First-principles data

| crystal | symmetry | case | functional | result |
|---|---|---|---|---|
| Cu₁₂Ga₃Ge(114) surface | No. 123 | - | the study of adsorption in BEEF-vdW (on RPBE's structures) | spread of the adsorption energy of COOH over BEEF-vdW's ensemble 0.20 eV; spread of the adsorption energy of COOH less that of HCOO over BEEF-vdW's ensemble 0.13 eV; spread of the adsorption energy of HCOO over BEEF-vdW's ensemble 0.26 eV |
| AgGeAsS | R3m | (0001) surface | the study of adsorption in BEEF-vdW (on RPBE's structures) | spread of the adsorption energy of COOH over BEEF-vdW's ensemble 0.22 eV; spread of the adsorption energy of COOH less that of HCOO over BEEF-vdW's ensemble 0.25 eV; spread of the adsorption energy of HCOO over BEEF-vdW's ensemble 0.34 eV |
| Ag₂Au₈In(100) surface | No. 12 | - | the study of adsorption in BEEF-vdW (on RPBE's structures) | spread of the adsorption energy of COOH over BEEF-vdW's ensemble 0.24 eV |